Computed values

r2SCAN+rVV10 gives one Xe atom in C96H54 model of a-C:H at 36 at% H (static structure, most stable location in one simulation box, center-to-nearest-atom distance in undisturbed glass: 2.36 Å, shortest contact: Xe···H 2.67 Å) (remark: the glass is a bond-switching model) a net atomic charge on Xe (Bader) of 0.04 e, a max. glass-atom displacement of 0.38 Å and a distortion energy of the glass matrix of 0.17 eV.

r2SCAN+rVV10 gives a single N adatom on W(110) a minimum adatom–W distance in the ground-state adsorption geometry of 1.95 Å, a vertical distance above the outermost atom of the clean surface, at the minimum-energy site of 1.13 Å, a q_Bader at the most stable adsorption site of -1.35 e and a Hirshfeld spin moment (absolute value) of the adsorbed atom at its global-minimum adsorption site of 0.00 μB.

ωB97M-V//r2SCAN+rVV10 predicts that bis(ethylcyclopentadienyl)ruthenium adsorbed on a full inhibitor layer of butanoic acid (bound by nPrCOOH + OH* → C4H7O2* + H2O; 3.4 per nm²), less one molecule per cell, on amorphous SiO2 with 4.1 OH per nm² (1.45 nm² cell) (remark: not checked against measurements; one patch of a glass that a learned potential made; the slab has a lower form) has a molecular ΔE_ads (negative for binding) of -0.91 eV.

r2SCAN on HSE06 geometries gives a nearest-neighbor N_i–N_i pair in gallium nitride (charge +1, spin 1/2, about C1 symmetry, nucleus: Ga with 4 N at 1.93 to 1.95 Å, 2.85 Å from the atom with the most spin) a ⁶⁹Ga quadrupole coupling constant of 15.3 MHz and a spin density integrated over the atom's Voronoi cell of 0.013 electrons.

HSE06 + transition-state theory with a kT/h prefactor predicts that regular Ge-Ge bonding site near the interface of Ge(001) with GeO2 (1.1 Å into the Ge from interface 1, total charge +1, reaction: Ge-H-Ge → Ge-Ge + H on a nearby anion) (remark: one path at one site in one model; more than one step, with one saddle converged; the products have a lower arrangement; not checked against measurements) has a base-10 logarithm of the reverse rate constant (s⁻¹) including zero-point energy at 125 °C of -3.2 and a base-10 logarithm of the reverse rate constant (s⁻¹) including zero-point energy at 400 °C of 3.6.

ωB97M-V/SMD//B3LYP-D4 gives the aqueous cleavage of the Ge-N bond of Ge(OH)3-NHGeH3 (a cluster model of germanium oxynitride) by HF2⁻ (3 added explicit waters, c(etchant) = 1 mol/L, along the associative path) (remark: this method missed its lab check) an Eel(product complex) − Eel(separated reactants) of -107.3 kJ/mol.

r2SCAN on r2SCAN+rVV10 geometries gives a Cl atom (bonded to 3 Mo of the surface) of reacted HfCl4 (split into Cl3Hf (on Mo and O) and Cl (on Mo)) on Mo(110) with one threefold-site O atom per two top-layer Mo atoms (2×1 periodicity) (coverage 0.89 × 10¹⁴ cm⁻²) (remark: other products may be lower) a Cl Bader charge (ground state) of -0.57 e, an atoms-in-molecules (AIM) charge on Cl with the core vacancy present and its charge counted of -0.04 e and a Bader electrons gained by the adsorbate upon core-hole creation (overestimates the charge transfer) of 0.53.

RPBE on r2SCAN+rVV10 geometries predicts that one Ta atom on free-standing monolayer 1H-WSe2 with two neighbouring empty Se columns (remark: the same calculation in r2SCAN+rVV10 missed its lab check) has a binding strength at the deepest site, measured from the isolated atom (positive if bound) of 6.04 eV, an energy at the penetration transition state, referenced to the free atom of -4.66 eV, an energy relative to an adatom on the pristine sheet at its deepest site of -4.85 eV and an energy of the penetration transition state referenced to the adatom on the pristine sheet of -3.47 eV.

transition-state theory on rev-vdW-DF2//r2SCAN+rVV10 (no better than guessing on published processes) predicts that the initial uptake of (2,4-dimethylpentadienyl)(ethylcyclopentadienyl)ruthenium after the inhibitor ethanol (100 Pa; a layer with a one-molecule gap in each cell wherever it stays) on pristine TiN(100) compared to amorphous Si3N4 bearing NH2 (4.3 nm⁻²) and NH (4.3 nm⁻²) (precursor pressure of 10 Pa) (remark: this method missed its lab check on sticking probabilities; first steps on ideal surfaces, not a film's selectivity; one patch of a glass that a learned potential made; the slab has a lower form; this approach missed its lab check on selectivity; uptake on Si3N4 is rough; uptake on TiN(100) is rough) has a log10 of the uptake rate on TiN(100) over that on Si3N4 at 250 °C of -29.7 and a log10 of the uptake rate on TiN(100) over that on Si3N4 at 350 °C of -25.9.

RPBE//r2SCAN+rVV10 gives the etch reaction ZnF2(s) + 2 Hacac(g) → Zn(acac)2(g) + 2 HF(g) of solid ZnF2 in P42/mnm (remark: only r2SCAN+rVV10 has a lab check's verdict) a net reaction energy per atom removed of 0.75 eV.

ωB97M-V//ωB97X-D3(BJ) predicts that the reactant complex of the gas-phase reaction Zr(N(CH3)2)4 + Si(OH)(NH2)3 → Zr(OSi(NH2)3)(N(CH3)2)3 + HN(CH3)2 (singlet; second reactant: a molecular model of a silanol on nitride; surface modeled: silicon nitride) (remark: not checked against measurements) has a H(298 K) − ΣH(free reactants, 298 K) of -68.5 kJ/mol.

hybrid DFT (HSE06) gives Si-site vanadium in 4H-silicon carbide in P63mc, #186 (at the 2a Wyckoff position with 4 C nearest neighbours, average distance 1.88 Å) a shortest V–C bond length, q = +1 of 1.91 Å, a distance of the V atom from the lattice site, charge +1 of 0.03 Å, a shortest V–C bond length, q = 0 of 1.95 Å and a distance of the V atom from the lattice site, charge 0 of 0.05 Å.

transition-state theory on r2SCAN+rVV10 gives the reaction N-MoF5* + NH3 → N-MoF4(NH2)* + HF (co-reactant's ligand exchange; following N-H* + MoF6 → N-MoF5* + HF; the grafted Mo is bonded to one N of the surface; one surface proton has also moved) on β-Si3N4(0001) terminated with 6.0 NH2 and 6.0 NH groups per nm² (periodic surface cell, 1.50 nm²) (remark: this method missed its lab check on barriers; the products lie above the transition state; the saddle may be that of another motion) a log10 of the rate constant in s⁻¹ from the adsorbed state at 300 °C of 4.5 and a log10 of the rate constant in s⁻¹ from the adsorbed state at 400 °C of 5.4.

DFT-LDA predicts that a 3-monolayer MoS2 film with AbA–BcB–CaC stacking order (anions in capital letters, lowest plane first, gate-doped equally from both sides, carrier distribution at 300 K, atoms not allowed to move) (remark: not checked against measurements) has a fractional carrier population of layer 1 from the bottom at an n-type doping of 1×10¹³ cm⁻² of 0.42, a fractional carrier population of layer 2 from the bottom at an n-type doping of 1×10¹³ cm⁻² of 0.42, a fractional carrier population of layer 3 from the bottom at an n-type doping of 1×10¹³ cm⁻² of 0.16, a fractional carrier population of layer 1 from the bottom at an n-type doping of 3×10¹³ cm⁻² of 0.41, a fractional carrier population of layer 2 from the bottom at an n-type doping of 3×10¹³ cm⁻² of 0.40 and a fractional carrier population of layer 3 from the bottom at an n-type doping of 3×10¹³ cm⁻² of 0.19.

scalar-relativistic PBE0 gives a pair of neutral W and Pb atoms in vacuum (ΔE = E_pair − ΣE_atom, lowest electronic state identified) (remark: not checked against measurements; lacks spin-orbit coupling, which matters here) an interaction energy ΔE_int at 2 Å of 3.533 eV, an interaction energy ΔE_int at 2.2 Å of 0.265 eV, an interaction energy ΔE_int at 2.4 Å of -1.342 eV and an interaction energy ΔE_int at 2.6 Å of -1.860 eV.

harmonic transition-state theory on RPBE//rev-vdW-DF2 gives the reaction SiF3N(CH3)2* → N(CH3)2* + SiF3* on Si-terminated IrSi(011) (axes b < a < c) (remark: the reactant is unbound in this method, so this means little) a log10(kf/s⁻¹) at 200 °C of 7.8, a log10(kf/s⁻¹) at 300 °C of 8.5 and a log10(kf/s⁻¹) at 400 °C of 9.0.